[r2SCAN meta-GGA] cubic Au3Zn in Pm-3m (remark: without LO-TO splitting): highest-frequency Γ mode without LO–TO splitting = 144 1/cm